Computed values

At the DFT-r2SCAN level, orthorhombic Zr6WIr5 in Immm, orthorhombic shows an avg. Bader vol. (Zr) of 12.8 Å^3, an avg. Bader vol. (W) of 21.3 Å^3 and an avg. Bader vol. (Ir) of 23.4 Å^3.
According to DFT-r2SCAN, Ti6CoTe2 in P-62m has an avg. Bader vol. (Ti) of 12.7 Å^3, an avg. Bader vol. (Co) of 21.5 Å^3 and an avg. Bader vol. (Te) of 28.7 Å^3.
At the DFT-r2SCAN level, monoclinic KFeVS3 in P21/m, monoclinic shows an avg. Bader vol. (K) of 20.9 Å^3, an avg. Bader vol. (Fe) of 11.4 Å^3, an avg. Bader vol. (V) of 9.8 Å^3 and an avg. Bader vol. (S) of 27.0 Å^3.
According to DFT-r2SCAN, rhombohedral KScS2 in R-3m, rhombohedral has an avg. Bader vol. (K) of 20.2 Å^3, an avg. Bader vol. (Sc) of 10.3 Å^3 and an avg. Bader vol. (S) of 30.7 Å^3.